Crystal, Space group, System, Method, Remark, Result
amorphous InGaZnO_x (In/Ga/Zn molar ratio 4/2/3), -, "Zn atom (bonded to 3 O and 1 H; to 4 O without the defect; 1.94 Å from the defect) at an O vacancy holding two H (charge +2; as one H on metal and a hydroxyl; the missing O was bonded to 1 In, 1 Ga and 2 Zn; nearest metals Ga at 1.8 Å, Zn at 2.1 Å, In at 2.5 Å, Zn at 2.9 Å and Zn at 3.5 Å)", DFT-r2SCAN, such values missed their lab check; a learned potential made the glass, ⁶⁷Zn NMR quadrupolar coupling parameter C_Q -38.8 MHz; asymmetry parameter of the nuclear quadrupole interaction 0.59
Ca2MgPt2, No. 71, -, RPBE, not checked against measurements, G/A (ballistic) across (111) 0.520 ×10¹⁵ S/m²; direction-averaged specific Sharvin conductance 0.492 ×10¹⁵ S/m²
"substrate-free Hf0.5Zr0.5O2 film 5 cation layers thick, cut parallel to the (-111) plane of the monoclinic P21/c crystal", -, "Hf planes alternating with Zr planes, NH3 coverage: 3 per 44 Å² cell on each face", r2SCAN+rVV10, not checked against measurements, "surface stress f_xx (x along the 6.73 Å cell edge, tensile > 0) 0.76 N/m; surface stress perpendicular to the 6.73 Å cell edge (tensile positive) 0.48 N/m; magnitude of the surface shear stress along the 6.73 Å cell edge 0.18 N/m"
"substrate-free ZrO2 film 4 cation layers thick, cut parallel to the (011) plane of the monoclinic P21/c crystal", -, no adsorbates, r2SCAN+rVV10, not checked against measurements, average bond length of 2-fold coordinated surface O 1.97 Å; mean Bader charge q_B of μ_2-O at the surface -1.21 e; average bond length of 3-fold coordinated surface O 2.13 Å; mean Bader charge q_B of μ_3-O at the surface -1.33 e
Mo5Al22, No. 43, -, rev-vdW-DF2, -, maximum phonon frequency without LO-TO splitting 421 cm-1; ZPE 0.045 eV per atom; lattice vibrational entropy at T = 298 K per mol of formula units 648.4 J/(mol K)
pristine Ru(0001), -, "Si atom (in C5H16NSi2; bonded to N and 2 C, and to Ru of the surface) of reacted SiMe3(NHSiMe3) (split into C5H16NSi2 (on Ru) and CH3 (on Ru)), θ = 0.99 nm⁻²", r2SCAN ΔSCF on r2SCAN+rVV10 geometries, "its lab check passed, but had no case like this; other products may be lower", "Si 2p3/2 BE (vs. E_F, one-point calibration to experiment) 100.12 eV"
monoclinic Hf0.5Zr0.5O2 (P21/c), -, "lattice-matched to the polar phase's (111) plane under +3% biaxial strain, own minimum-energy orientation, cation disorder from a single Hf16Zr16O64 SQS", DFT-r2SCAN, not checked against measurements, energy relative to the polar orthorhombic Pca2_1 film -54.2 meV per formula unit
hydroxylated (-111)-oriented monoclinic HfO2 surface with 2.3 × 10¹⁴ terminal and 2.3 × 10¹⁴ bridging OH per cm², -, "band of the Hf-O stretch of OH bonded to Hf (mixed with the torsion of OH bonded to Hf; one mode per cell) at the reacting site before the step OH* + EtSH → SEt* + H2O, slab model with a cell area of 1.3 nm²", DFT-PBEsol, not checked against measurements, I_IR per cell (E ⊥ surface) 31 km/mol